[optB86b-vdW] ZrIr2SSe5 (space group Cm), at 3 GPa: density of states within about 0.2 eV of the Fermi level = 0.470 states/eV per atom
[optB86b-vdW] tetragonal AlLaGe (space group I41md): density of states within about 0.2 eV of the Fermi level = 0.240 states/eV per atom
[HSE] hexagonal VW4N5 (space group P-6m2): density of states within about 0.2 eV of the Fermi level = 0.337 states/eV per atom
[HLE17] orthorhombic NiZr3O (space group Cmcm), (010)-plane biaxial strain: -0.75%: density of states within about 0.2 eV of the Fermi level = 0.749 states/eV per atom
[r²SCAN] tetragonal Zn4Ca (space group I4/mmm): density of states within about 0.2 eV of the Fermi level = 0.466 states/eV per atom, Drude plasma energy (mean over directions) = 7.442 eV, Drude plasma energy (in the basal plane) = 7.606 eV, Drude plasma energy (along c) = 7.102 eV, resistivity times mean free path, ρλ (mean over directions) = 8.557 10⁻¹⁶ Ω m², resistivity times mean free path, ρλ (in the basal plane) = 7.872 10⁻¹⁶ Ω m²
[TM] monoclinic Au2Ge2BiSb (space group Pm), +0.5% uniaxial strain parallel to [001]: density of states within about 0.2 eV of the Fermi level = 0.456 states/eV per atom
[GGA-PBEsol] tetragonal Ru4FeMnZr2 (space group I4/mmm): density of states within about 0.2 eV of the Fermi level = 0.737 states/eV per atom, spin polarisation near the Fermi level = 32.87 %, shear modulus (Hill average) = 95.88 GPa, Young's modulus (Hill average) = 249.4 GPa, elastic constant C11 = 319.0 GPa, elastic constant C12 = 138.2 GPa
[GGA-PBEsol] SrPt2Hg3 (space group P6/mmm), +3.38% shear strain between [0001] and [11-20]: density of states within about 0.2 eV of the Fermi level = 0.408 states/eV per atom, energy relative to the unstrained cell = 2.938 meV/atom, shear stress = 1.252 GPa
[LDA] monoclinic VZrC (space group C2/m), in the unit cell of ZrTiC: density of states within about 0.2 eV of the Fermi level = 0.870 states/eV per atom
[LDA] orthorhombic HgSn3S4 (space group Cmmm): density of states within about 0.2 eV of the Fermi level = 0.213 states/eV per atom
[GGA-PBEsol] tetragonal Hf2Si (space group I4/mcm), [110] axis strained by +2%, remaining dimensions unchanged: density of states within about 0.2 eV of the Fermi level = 0.403 states/eV per atom, energy relative to the unstrained cell = 5.947 meV/atom, uniaxial stress, positive in tension = 5.149 GPa
[HSE] LiLaScCd (space group F-43m): density of states within about 0.2 eV of the Fermi level = 0.973 states/eV per atom, mean Fermi velocity = 3.097 10⁵ m/s, shear modulus (Hill average) = 20.86 GPa, Young's modulus (Hill average) = 54.17 GPa, elastic constant C11 = 62.07 GPa, elastic constant C12 = 36.14 GPa
[LDA (VWN)+SOC] hexagonal GaZnY (space group P63mc): density of states within about 0.2 eV of the Fermi level = 0.174 states/eV per atom
[LDA+SOC] trigonal ZrHfSe3Te (space group P3m1): density of states within about 0.2 eV of the Fermi level = 0.208 states/eV per atom
[GGA-PBEsol] monoclinic PbO2 (space group C2/m), under 6 GPa: density of states within about 0.2 eV of the Fermi level = 0.359 states/eV per atom
[MS-PBEl] Ti3Co2Ir3 (space group P-62m), -3.6% uniaxial strain along [0001]: density of states within about 0.2 eV of the Fermi level = 1.007 states/eV per atom
[GGA-PBEsol] monoclinic PtSrBaI (space group P21/m): density of states within about 0.2 eV of the Fermi level = 0.388 states/eV per atom
[revTPSS] cubic SnAuCu (space group F-43m): density of states within about 0.2 eV of the Fermi level = 0.367 states/eV per atom, mean Fermi velocity = 11.30 10⁵ m/s
[MS0] trigonal Sn2S2SeTe (space group P3m1), +0.5% uniaxial strain parallel to [1-100]: density of states within about 0.2 eV of the Fermi level = 0.189 states/eV per atom
[WC] tetragonal Al3Nb (space group P4/mmm): density of states within about 0.2 eV of the Fermi level = 0.441 states/eV per atom, mean Fermi velocity = 5.833 10⁵ m/s
[HSE] rhombohedral CGe2Si7 (space group R3m): density of states within about 0.2 eV of the Fermi level = 0.022 states/eV per atom
[GGA-PBEsol] rhombohedral Zn2AuBa (space group R-3m): density of states within about 0.2 eV of the Fermi level = 0.685 states/eV per atom, mean Fermi velocity = 5.168 10⁵ m/s, shear modulus (Hill average) = 16.22 GPa, Young's modulus (Hill average) = 44.06 GPa, elastic constant C11 = 110.2 GPa, elastic constant C12 = 55.43 GPa
[GGA-PBEsol] rhombohedral CoV3Hf2 (space group R-3m): density of states within about 0.2 eV of the Fermi level = 0.818 states/eV per atom, shear modulus (Hill average) = 62.86 GPa, Young's modulus (Hill average) = 168.7 GPa, elastic constant C11 = 248.9 GPa, elastic constant C12 = 123.9 GPa, elastic constant C13 = 150.7 GPa
[GGA-PBEsol] tetragonal CoLaSb2 (space group P4/nmm): density of states within about 0.2 eV of the Fermi level = 0.628 states/eV per atom, spin polarisation near the Fermi level = 9.27 %, largest spin moment on one atom = 0.809 μB
[HSE] CaPdAl6 (space group P4/mmm), -2.4% biaxial strain in the (001) plane, other dimensions held: density of states within about 0.2 eV of the Fermi level = 0.247 states/eV per atom, energy relative to the unstrained cell = 13.02 meV/atom, mean in-plane stress, positive in tension = -4.574 GPa
[LDA] trigonal Cd3Au2 (space group P-3m1): density of states within about 0.2 eV of the Fermi level = 0.324 states/eV per atom
[LDA] TiRuAl4 (space group Amm2): density of states within about 0.2 eV of the Fermi level = 0.444 states/eV per atom
[vdW-DF2] tetragonal CuW2Ta2 (space group I4/mmm): density of states within about 0.2 eV of the Fermi level = 0.684 states/eV per atom
[r²SCAN] tetragonal NiNb2Si2 (space group P4/mbm): density of states within about 0.2 eV of the Fermi level = 0.562 states/eV per atom
[rVV10] trigonal SnNbS2Se2 (space group P-3m1): density of states within about 0.2 eV of the Fermi level = 0.412 states/eV per atom, shear modulus (Hill average) = 24.57 GPa, Young's modulus (Hill average) = 61.50 GPa, elastic constant C11 = 120.8 GPa, elastic constant C12 = 32.57 GPa, elastic constant C13 = 17.41 GPa
[HSE] tetragonal AuPtZn2Ba (space group I4mm): density of states within about 0.2 eV of the Fermi level = 0.369 states/eV per atom
[r²SCAN] orthorhombic PbSi4C (space group Imm2): density of states within about 0.2 eV of the Fermi level = 0.248 states/eV per atom